First-principles data

crystal  space group  system  functional  remark  result
beta-silicon nitride  P63/m  nearest-neighbor P_Si–O_i pair, in its lowest form at each charge  DFT (r2SCAN)  the pair may not be bound; not checked against measurements  lowest principal value of the force dipole tensor at defect charge q = +1, Fermi level at the top of the valence band (positive when it dilates the crystal) -1.9 eV; middle eigenvalue of the elastic dipole tensor, charge state +1, EF at the valence band maximum (positive for lattice expansion) 2.0 eV; most positive principal value of the elastic dipole tensor for charge state +1, Fermi level pinned at the VBM (positive for an expansive defect) 16.3 eV
ferroelectric orthorhombic hafnium dioxide  -  nearest-neighbor F_O–Ti_Hf pair, in its lowest form at each charge  DFT (r2SCAN)  the supercell may bias an open shell's anisotropy; not checked against measurements  lowest principal value of the force dipole tensor at defect charge q = -1, Fermi level at the top of the valence band (positive when it dilates the crystal) -0.2 eV; middle eigenvalue of the elastic dipole tensor, charge state -1, EF at the valence band maximum (positive for lattice expansion) 3.0 eV; most positive principal value of the elastic dipole tensor for charge state -1, Fermi level pinned at the VBM (positive for an expansive defect) 7.0 eV
β-gallia  -  point defect P_O, in its lowest form at each charge  DFT (r2SCAN)  not checked against measurements  lowest principal value of the force dipole tensor at defect charge q = -1, Fermi level at the top of the valence band (positive when it dilates the crystal) 13.2 eV; middle eigenvalue of the elastic dipole tensor, charge state -1, EF at the valence band maximum (positive for lattice expansion) 15.4 eV; most positive principal value of the elastic dipole tensor for charge state -1, Fermi level pinned at the VBM (positive for an expansive defect) 26.1 eV
wurtzite GaN  P63mc  F on N's site next to Li on Ga's site, in its lowest form at each charge  hybrid DFT (HSE06)  not checked against measurements  minimum principal component of the elastic dipole tensor for q = 0 (positive = expansive) 4.4 eV; intermediate principal elastic dipole component, charge 0 (sign convention: positive = expansive) 5.4 eV; P1 in the 0 charge state (elastic dipole principal values ordered P1 ≥ P2 ≥ P3, positive for dilatation of the crystal) 5.5 eV
4H-silicon carbide  -  point defect Zn_Si, in its lowest form at each charge  DFT (r2SCAN)  the spin is unsure; not checked against measurements  minimum principal component of the elastic dipole tensor for q = 0 (positive = expansive) 3.8 eV; intermediate principal elastic dipole component, charge 0 (sign convention: positive = expansive) 3.8 eV; P1 in the 0 charge state (elastic dipole principal values ordered P1 ≥ P2 ≥ P3, positive for dilatation of the crystal) 12.1 eV
silicon  -  point defect Be_i, in its lowest form at each charge  DD-r2SCAN  -  lowest principal value of the force dipole tensor at defect charge q = +1, Fermi level at the top of the valence band (positive when it dilates the crystal) 0.1 eV; middle eigenvalue of the elastic dipole tensor, charge state +1, EF at the valence band maximum (positive for lattice expansion) 0.1 eV; most positive principal value of the elastic dipole tensor for charge state +1, Fermi level pinned at the VBM (positive for an expansive defect) 8.8 eV
alpha-quartz silicon dioxide  P3221  nearest-neighbor O_i–O_i pair, in its lowest form at each charge  DD-r2SCAN  not checked against measurements  lowest principal value of the force dipole tensor at defect charge q = -2, Fermi level at the top of the valence band (positive when it dilates the crystal) 1.2 eV; middle eigenvalue of the elastic dipole tensor, charge state -2, EF at the valence band maximum (positive for lattice expansion) 9.2 eV; most positive principal value of the elastic dipole tensor for charge state -2, Fermi level pinned at the VBM (positive for an expansive defect) 14.0 eV
aluminum nitride  -  point defect Ir_Al, in its lowest form at each charge  hybrid DFT (HSE06)  not checked against measurements  lowest principal value of the force dipole tensor at defect charge q = +2, Fermi level at the top of the valence band (positive when it dilates the crystal) 1.5 eV; middle eigenvalue of the elastic dipole tensor, charge state +2, EF at the valence band maximum (positive for lattice expansion) 1.5 eV; most positive principal value of the elastic dipole tensor for charge state +2, Fermi level pinned at the VBM (positive for an expansive defect) 12.7 eV
bixbyite In2O3  Ia-3  Si on In's site next to interstitial O, in its lowest form at each charge  hybrid DFT (HSE06)  not checked against measurements  lowest principal value of the force dipole tensor at defect charge q = -1, Fermi level at the top of the valence band (positive when it dilates the crystal) -1.9 eV; middle eigenvalue of the elastic dipole tensor, charge state -1, EF at the valence band maximum (positive for lattice expansion) 2.6 eV; most positive principal value of the elastic dipole tensor for charge state -1, Fermi level pinned at the VBM (positive for an expansive defect) 18.9 eV
zinc(II) oxide  -  point defect V_Zn, in its lowest form at each charge  DFT (r2SCAN)  not checked against measurements  lowest principal value of the force dipole tensor at defect charge q = -2, Fermi level at the top of the valence band (positive when it dilates the crystal) -0.4 eV; middle eigenvalue of the elastic dipole tensor, charge state -2, EF at the valence band maximum (positive for lattice expansion) 0.1 eV; most positive principal value of the elastic dipole tensor for charge state -2, Fermi level pinned at the VBM (positive for an expansive defect) 0.1 eV
ordered Hf0.5Zr0.5O2  Pc  point defect Ga_Hf, an ordered alloy, in its lowest form at each charge  DFT (r2SCAN)  not checked against measurements  lowest principal value of the force dipole tensor at defect charge q = -1, Fermi level at the top of the valence band (positive when it dilates the crystal) -3.0 eV; middle eigenvalue of the elastic dipole tensor, charge state -1, EF at the valence band maximum (positive for lattice expansion) -2.0 eV; most positive principal value of the elastic dipole tensor for charge state -1, Fermi level pinned at the VBM (positive for an expansive defect) 4.4 eV